Simulation summary

We ran harmonic transition-state theory on rev-vdW-DF2 on NH3* dissociation to NH2* and H* on the Ru(10-15) surface with 1.8 preadsorbed EtCp ligands per nm² (A = 1.69 nm²) (remark: this method missed its lab check on clean surfaces' barriers; any barrier to entering the layer is left out) and found that its log10(reaction probability per collision from the gas) at 300 °C, site blocking by the layer ignored is -0.8.

When an ordered monolayer of the thiol C7H8S (R-SH → RS* + ½ H2, R = benzyl) on (111) face of bare platinum is calculated with BEEF-vdW on rev-vdW-DF2 geometries (remark: not checked against measurements; a small difference, which magnifies errors), the differential reaction energy per molecule from 3.75 to 4.28 molecules/nm² (negative = favorable) is -0.2 eV and the differential reaction energy per molecule from 4.28 to 5.00 molecules/nm² (negative = favorable) is -1.0 eV.

When the band of the antisymmetric Mo-O stretch of O bonded to Mo and Ni (one mode per cell) at the reacting site after the step MoO2Cl2 → MoO2Cl* + Cl* on clean (111) surface of nickel (simulation cell of 0.8 nm²) is calculated with r2SCAN+rVV10 (remark: the product may have lower forms), the mean internuclear distance r of the bonds taking part in the stretch is 1.756 Å and the Cartesian spring constant between the bonded atoms along the internuclear axis is 32.6 eV/Å².

When the aqueous reaction TiF3-OSi(OH)3 + F⁻ (Ti–O cleavage, Ti silicate cluster model) (3 additional explicit waters, etchant concentration 1 mol/L, via initial coordination of the entering group to the metal) is calculated with LC-ωPBE-D3(BJ)/SMD//B3LYP-D4 (remark: this method missed its lab check; the change with temperature is unreliable; the metal has fewer neighbors than in many solids, so may react far more easily than its film; the metal may hold too few waters; ωB97M-V's barriers on metals are below measured ones; forms with a further bridge, which can be much lower, were left out), the decadic logarithm of the Eyring–Polanyi rate per bond in s⁻¹ at 80 °C with etchant at 1 mol dm⁻³ is 7.0.

We ran HSE06+D3(BJ)//r2SCAN+rVV10 on Cu_2 cluster on the clean m-WO3(001) surface (lowest-lying isomer found, unreacted with the support) (remark: the same calculation in r2SCAN+rVV10 missed its lab check; the program warned about an electronic state) and found that its −E_form per atom of the adsorbed cluster, relative to isolated adatoms (positive = stable) is -0.37 eV, its energy to remove one atom from the cluster as an isolated adatom is -0.73 eV and its Eb/n relative to isolated gas-phase atoms (positive = bound) is 2.31 eV.

When tin replacing magnesium (Sn_Mg) in cubic Zn3MgSe4 (P-43m) (atomically ordered alloy, growth limit most favourable to defect formation, tin and magnesium chemical potentials of 0 and -2.04 eV, respectively, measured from the elements) is calculated with r2SCAN with HSE06 band edges (remark: not checked against measurements), the formation energy at the VBM for charge state +2 is -1.60 eV, the formation energy at the VBM for charge state +1 is -0.28 eV, the formation energy at the VBM for charge state 0 is 1.46 eV, the formation energy at the VBM for charge state -1 is 4.82 eV, the formation energy at the VBM for charge state -2 is 7.72 eV and the formation energy ΔEf with the Fermi level at the center of the bandgap is 1.04 eV.

We ran HSE06-D3(BJ)//r2SCAN+rVV10 on the reaction SiH3Cl(g) → SiH3* + Cl* (dissociative adsorption) at the two atoms of one dimer (bare Ge and bare Ge) on otherwise Cl-covered Ge(001)-2×1 (2.56 nm² cell) (remark: r2SCAN+rVV10 missed its lab check on barriers) and found that its Ea (relative to the adsorbed state) is 0.60 eV, its transition-state energy relative to the separated reactants is -0.24 eV and its energy barrier of the reverse step is 1.46 eV.

We ran r2SCAN+rVV10 on MoCl5 adsorbed on monolayer WS2 (freestanding) (undissociated, 0.72 molecules/nm²) (remark: the gap nearly closes, so it's sensitive to the cell and method) and found that its Q_Bader(adsorbate), net is -0.08 e, its vacuum level shift upon adsorption is 0.07 eV and its magnitude of the net Hirshfeld spin moment on the adsorbate is 1.04 μB.

When the reaction CH3CH(CH2)CH3* → CH3C(CH2)CH3* + H* on Al/Ru-terminated RuAl(110) is calculated with r2SCAN+rVV10//rev-vdW-DF2 (remark: the same calculation in rev-vdW-DF2 missed its lab check; the slab's lower magnetic state isn't used), the activation barrier relative to the adsorbed reactant is 0.09 eV.

When near-interface O vacancy in SiO2/Si(111) (interface 1, depth 0.6 Å into a-SiO2, 2 silicon neighbors) is calculated with HSE06 (remark: one site in one model; one charge is only metastable; this method missed its lab check), the (+2/+1) charge transition level above the Si VBM is -0.25 eV, the CTL (+2/+1) depth below the Si CBM is 1.37 eV, the (+2/+1) charge transition level above the a-SiO2 VBM is 3.26 eV, the depth of the (+2/+1) defect level below the conduction band edge of amorphous SiO2 is 4.21 eV, the (+2/0) charge transition level above the Si VBM is -0.56 eV and the CTL (+2/0) depth below the Si CBM is 1.69 eV.

We ran transition-state theory with Eckart tunneling on ωB97M-V//ωB97X-D3(BJ) on vapor-phase SiH2Cl2 addition to RuOF4 producing Ru(SiH2ClO)ClF4 (remark: not checked against measurements; spin-contaminated; part of the path wasn't followed, so the barrier may be higher; needs a change of spin, so may be far slower; may be far slower at low pressure; a path in another spin may be far faster) and found that its log10(k∞/cm³ molecule⁻¹ s⁻¹) at 100 °C on the singlet surface is -36.1, its log10(k∞/cm³ molecule⁻¹ s⁻¹) at 200 °C on the singlet surface is -31.5, its log10(k∞/cm³ molecule⁻¹ s⁻¹) at 300 °C on the singlet surface is -28.5 and its log10(k∞/cm³ molecule⁻¹ s⁻¹) at 400 °C on the singlet surface is -26.3.

We ran r2SCAN molecular dynamics on one impact of a neutral 25 eV Ar atom on bare Al(100) slab (projectile launched perpendicular to the surface, aimed to miss one top-layer aluminum atom by 1.06 Å and another by 1.96 Å, 0 K target, depths taken from the highest host atom, negative above it) (remark: one trajectory, not a mean) and found that its kinetic energy carried by the projectile 1.2 fs into the trajectory is 25.02 eV, its kinetic energy carried by the projectile 7.1 fs into the trajectory is 24.91 eV, its kinetic energy carried by the projectile 13 fs into the trajectory is 24.28 eV, its kinetic energy carried by the projectile 19.1 fs into the trajectory is 22.18 eV, its kinetic energy carried by the projectile 25.8 fs into the trajectory is 15.49 eV and its kinetic energy carried by the projectile 27.3 fs into the trajectory is 13.47 eV.

When a hydrogen–sulfur defect pair (H_i–S_C) in cubic diamond (C) (charge -1, Cs symmetry, local vibrational mode: the highest of 3, mainly a stretch of S-H) is calculated with HSE06 at r2SCAN's lattice, the wave number within the harmonic approximation is 3128 1/cm.

We ran ωB97X-D3(BJ) on the TS of the ligand exchange VOCl3(g) + SiH2Cl2(g) → VH(O)Cl2(g) + SiHCl3(g) (along the singlet reaction coordinate) and found that its length of the forming Si–Cl bond is 2.29 Å and its forming-bond Si-Cl Mayer BO is 0.69.

When a Zn atom (bonded to 4 O at 1.94 to 2.02 Å) in a-GaZnO (Ga:Zn = 1:2) (melt-quench model no. 4, without defects) is calculated with LAK on r2SCAN geometries (remark: such values missed their lab check; a learned potential made the glass; the sign means little, as η is near 1), the ⁶⁷Zn C_Q is 15.7 MHz.

We ran transition-state theory with Eckart tunneling on ωB97M-V//ωB97X-D3(BJ) on the gas-phase proton-transfer reaction Mo(CH3O)2F4 + CH3OH → Mo(CH3O)3F3 + HF (remark: this method missed its lab check on rates) and found that its log10(k∞/cm³ molecule⁻¹ s⁻¹) at 100 °C is -21.0, its log10(k∞/cm³ molecule⁻¹ s⁻¹) at 200 °C is -19.8, its log10(k∞/cm³ molecule⁻¹ s⁻¹) at 300 °C is -18.9 and its log10(k∞/cm³ molecule⁻¹ s⁻¹) at 400 °C is -18.3.

We ran optB88-vdW//rev-vdW-DF2 on the reaction AlH(N(CH3)3)* → AlH* + N(CH3)3* on Al/Cu-terminated θ-CuAl2(101) (remark: this method puts whole depositions too far uphill) and found that its reaction energy with each species adsorbed separately is 0.22 eV.

When breakdown of SiCl2(CH3)2 already adsorbed on copper (111) into SiCl2CH3* and CH3* is calculated with r2SCAN+rVV10//rev-vdW-DF2 (remark: not checked against measurements), the reaction energy with each species adsorbed separately is 0.20 eV.

When the solute Si on the (111) surface of Ir (Fm-3m) (unreconstructed, with the B step (close-packed, with a triangular microfacet), on the vicinal (332) surface with terraces 12.5 Å wide, one Si per 8.1 Å of step, relative to Si in place of a top-layer Ir atom in the terrace's middle) is calculated with RPBE on rescaled PBEsol geometries (remark: not checked against measurements; the guest largely left this site as it relaxed), the substitutional site energy at a surface-layer Ir position at the step bottom is 0.03 eV.

When the bound Br–vacancy pair, with the vacancy on the Ru site, in tetragonal Al3Ru2 (I4/mmm) (4 Ru and 5 Al around Br, one Al hop giving V_Al + Al_Ru, vacancy E_f included, relative to Br in Br2(g) and removed Ru in its elemental phase) is calculated with PBEsol on rescaled r2SCAN geometries (remark: not checked against measurements), the dissolution energy neglecting zero-point vibrations is 3.60 eV and the solution energy with zero-point vibrational energy (ZPVE) evaluated at the r2SCAN level is 3.63 eV.

When initially bare Ag(111), after adsorbing 1.2 H per nm² (0.86 nm² cell) is calculated with r2SCAN+rVV10 (remark: from a provisional projection), the avg. ICOHP (Ag–Ag back bonds, intact), before modification, surface Ag binding 1 added H is -0.62 eV and the mean ICOHP per intact Ag–Ag back bond in the modified surface, surface Ag carrying 1 added H is -0.57 eV.

When gaseous Ni(dmamp) (name: (1-dimethylamino-2-methyl-2-propoxo)nickel) is calculated with binary-encounter-Bethe (BEB) theory on G0W0 levels//ωB97X-D3(BJ) (remark: not checked against measurements), the 8 eV total electron ionisation (EI) cross-section is 0.208 Å², the 10 eV total electron ionisation (EI) cross-section is 0.967 Å², the 12 eV total electron ionisation (EI) cross-section is 1.94 Å², the 15 eV total electron ionisation (EI) cross-section is 4.40 Å², the 20 eV total electron ionisation (EI) cross-section is 9.76 Å² and the 30 eV total electron ionisation (EI) cross-section is 17.8 Å².

We ran r2SCAN+rVV10//rev-vdW-DF2 on HCOOH(ads) → COOH(ads) + H(ads) on Mo(321) at a Cl precoverage of 7.2 nm⁻² (A = 1.11 nm²) (remark: the same calculation in rev-vdW-DF2 missed its lab check on clean surfaces' barriers; the barrier may be too high, as the path starts above the reactants' lowest state; any barrier to entering the layer is left out) and found that its ETS relative to the gas-phase reactant is -0.70 eV.

We ran r2SCAN on interstitial Ni in amorphous La2O3 (+3 charge state, Fermi level at the middle of the gap, averaged over supercells using the most stable site in each) (remark: not checked against measurements; a learned potential made the glass; the glass settled further in some cells) and found that its solution energy relative to bulk Ni is 2.03 eV and its solution energy relative to a free Ni atom is -2.56 eV.

When the gas-phase ligand-exchange reaction RhF6 + Zn(C2H5)2 → Rh(C2H5)F5 + Zn(C2H5)F is calculated with ωB97X-D3(BJ), the d(Rh-F) for the reacting bond of reactant 1 is 1.81 Å, the Mayer's bond order for the reacting rhodium-fluorine bond in the first-listed reactant is 0.90, the first reactant's Hirshfeld charge on rhodium is 1.05 e, the separation between the Zn and C atoms of the second reactant's reacting bond is 1.96 Å, the Mayer bond order of the reacting Zn-C bond in the second reactant is 0.97 and the net atomic charge of Zn in the second reactant from Hirshfeld analysis is 0.48 e.

When SiH3F/ZrSi2(021) (c < a < b setting, Si-terminated) is calculated with rev-vdW-DF2, the minimum bond length from adsorbed-species silicon to surface zirconium is 3.30 Å, the minimum bond length from adsorbed-species hydrogen to surface zirconium is 2.08 Å, the F–Si bond length in the adsorbate is 1.62 Å and the d_max(Si-H) within the adsorbate is 1.53 Å.

When a vacancy–lanthanum defect pair (V_O–La_Al) in alpha-Al2O3 (overall spin moment 1 μB when the defect charge is -1, 0 μB when it is -2) is calculated with HISS (remark: the spin is unsure; such values missed their lab check), the structural relaxation energy of the q = -1 state from the atomic positions of the q = -2 state is 1.23 eV, the Huang–Rhys factor in charge state -1, starting from the geometry of charge state -2 is 21, the 1D effective phonon energy ħΩ, charge -1, -1/-2 CCD is 49 meV, the structural relaxation energy of the q = -2 state from the atomic positions of the q = -1 state is 1.18 eV, the Huang–Rhys factor in charge state -2, starting from the geometry of charge state -1 is 21 and the 1D effective phonon energy ħΩ, charge -2, -1/-2 CCD is 46 meV.

We ran PBEsol ΔSCF on r2SCAN+rVV10 geometries on a C atom (bonded to 2 H and 2 C; 2.9 Å above the adsorbate-free surface's top heavy atom) of intact adsorbed Ru(EtCp)2 on bare, distorted (100) surface of cubic TaN (adsorbed at a surface density of 0.65 × 10¹⁴ per cm²) (remark: not checked against measurements; the thin slab distorts; the surface is metastable, as it has a lower form; a lower magnetic state wasn't used; partly dissociated, with a bond stretched by over 18%; the slab is probably too thin, so it may be 0.4 eV off; a bond of the surface opens) and found that its core-level C 1s binding-energy shift (relative to C bonded to 2 H and 2 C in gaseous Ru(EtCp)2, after adding the adsorbate-free surface's work function) is -1.58 eV.

We ran PBEsol on r2SCAN geometries on Sb substituted at the Ru position in non-crystalline Ru70Ta30 (arithmetic mean over sites) (remark: not checked against measurements; a learned potential made the glass) and found that its E_sub with μ_Sb and μ_Ru set to the bulk elements is 0.44 eV.

We ran transition-state theory on RPBE on a single Co adatom on Fe(100) (remark: the same calculation in r2SCAN+rVV10 missed its lab check on barriers; the prefactor is assumed, and may be tenfold off) and found that its rate constant kex(25 °C) per path for exchange with a surface atom is 5.1e-05 s⁻¹, its rate constant kex(100 °C) per path for exchange with a surface atom is 0.13 s⁻¹, its rate constant kex(250 °C) per path for exchange with a surface atom is 980 s⁻¹ and its rate constant kex(400 °C) per path for exchange with a surface atom is 140000 s⁻¹.

We ran PBE0-D3(BJ)//ωB97X-D3(BJ) on the gas-phase ion-pair formation e⁻ + Co(C2Me2)(CO)2(NO) → Co(C2Me2)(CO)(NO)⁻ + CO⁺ + e⁻ (C2Me2: 2-butyne) (remark: not checked against measurements; the double hybrid and the other functionals disagree) and found that its thermochemical threshold at 0 K is 14.00 eV.

When a Ga atom (in CH3Ga; bonded to C, and to 2 N and Ga of the surface) of reacted GaMe3 (split into CH3Ga (on Ga and N) and 2 × CH3 (on Ga)) on bare GaN (10-10) substrate (adsorbed at a surface density of 1.01 × 10¹⁴ per cm²) is calculated with HSE06 ΔSCF on r2SCAN+rVV10 geometries (remark: its lab check passed, but had no case like this; its calibration, in a metal, may not carry over; other products may be lower), the EB(Ga 2p3/2) (adsorbate-free surface E_vac = 0, calibrated to one experimental line) is 1123.16 eV.